Calculated properties

H2/Pd(111), clean surface, coverage 0.95 per nm², intact
functional: r2SCAN+rVV10
remark: at best metastable, as a reacted form is lower in r2SCAN+rVV10
net Bader charge of the adsorbate: 0.04 e
change in work function on adsorption (ΔΦ): -0.20 eV

Co adatom on Au(100)
functional: r2SCAN+rVV10
minimum adatom–Au distance in the ground-state adsorption geometry: 2.51 Å
perpendicular height over the clean surface's highest atom, in the most favorable site: 1.19 Å
q_Bader at the most stable adsorption site: 0.53 e
Hirshfeld spin moment (absolute value) of the adsorbed atom at its global-minimum adsorption site: 2.11 Bohr magnetons

4H-carborundum (P63mc), C_Si–Cl_C pair, on the hexagonal site of C and the quasi-cubic site of Si, net spin 0 μB at charge +3 and 1 μB at charge +2, in a metastable form at charge +2
functional: r²SCAN
remark: such barriers missed their lab check, and real ones can be far lower
Marcus-theory energy barrier to electron capture, initial charge +3: 2.01 eV
ΔEb for hole capture, q = +2 (classical, from potential energy curves along the configuration coordinate): 0.02 eV
Marcus barrier for hole capture in charge state +2: 0.02 eV

gas-phase protolysis MoCp2Cl2 + HCl → MoCpCl3 + CpH
functional: r2SCAN-D4//ωB97X-D3(BJ)
remark: the same calculation in ωB97M-V missed its lab check on activation energies; spin-contaminated; part of the path wasn't followed, so the barrier may be higher
H(TS) − H(separated reactants) at 298 K on the singlet (S = 0) surface: 98.8 kJ mol⁻¹

bixbyite dysprosium sesquioxide, Sc_Dy, on the 8a site with 6 O neighbours at a mean 2.28 Å
functional: DD-RSH-CAM
distance between Sc and its nearest neighbor O in the 0 charge state: 2.14 Å
scandium displacement from the lattice site in the 0 charge state: 0.00 Å

AlTiN2 (I41/amd), Br bound to the Al vacancy, Br next to 6 N and 3 Ti and 1 Al, one Ti atom moved from its own site to a site of Al, including the vacancy's formation, Br taken from HBr with release of H2, removed Al referred to the pure element
functional: r2SCAN+rVV10 on rescaled r2SCAN geometries
remark: not checked against measurements
dissolution energy neglecting zero-point vibrations: 9.23 eV
zero-point-corrected dissolution energy (zero-point term from r²SCAN): 9.25 eV

cubic Y2O3 (Ia-3), vacancy of Y next to interstitial H, charge -2, C1 symmetry, further mode above the host's phonon bands: the only one, largest on an O with 3 Y as neighbours
functional: r²SCAN
harmonic wavenumber ν̃: 644 cm-1

non-crystalline Al2O3 layer over a non-crystalline In3GaZn2O8 underlayer, O atom (bonded to 1 H at 0.99 Å, 1 Al at 1.94 Å and 1 In at 2.27 Å; bonded to the added H; 0.6 Å into the amorphous In3GaZn2O8 from the interface) at an In vacancy with added H (charge 0; 1.7 Å into the amorphous In3GaZn2O8 from the interface) in a stack
functional: r2SCAN ΔSCF on HSE06 geometries
remark: atoms' shifts narrowly missed their lab check; one small model of the interface
O 1s binding energy shift with respect to the same atom without the defect: 1.35 eV